DFT results

When B substitution for Si at the (103)[010] symmetric tilt GB in C11b-type WSi₂ (1.00 nm² per solute atom) is calculated with r2SCAN (remark: not checked against measurements), the energy of the solute at its most stable segregation site minus that on a substitutional site in bulk WSi₂ is -0.32 eV.
When Cl on the Si site at the coincidence interface between tetragonal WSi₂(110) and N-terminated TiN(111) (area per solute 0.71 nm², supercell with 4:9 surface cells, rotation angle 0.2°, in-plane strains in TiN of 1.2% and 0.4%) is calculated with PBEsol (remark: not checked against measurements; an idealized interface, with no sites tried inside the TiN), the energy of the solute at its most stable segregation site minus that on a substitutional site in bulk WSi₂ is -2.72 eV.